DFT results

1. trigonal ZnCaO₂ [#156]: rigid-ion Morse (force field) atomic volume 15 Å^3/atom
2. Mn2FeNi [P4mm], +4.5% uniaxial strain along [100]: GGA-PBEsol (remark: doubtful) atomic volume 11 Å^3/atom